Compound  Space group  System  Functional  Theoretical energy gap [eV]
iron niobium oxide Fe₅Nb₂O₁₂  R3  -  r2SCAN+rVV10  0.64
sodium vanadium oxide Na₃VO₄  I4̄2m  -  r2SCAN  4.33
CuFeF6  P2/c  -  PBE  0.00
LiMg₃S₂Br₃  P3m1  spin-restricted  r2SCAN+rVV10  3.38